Computed values

We ran DFT (PBEsol) on tetragonal Ca$_8$SnPbO$_{10}$ (P4) and found that its heat of formation is -2.65 eV/atom.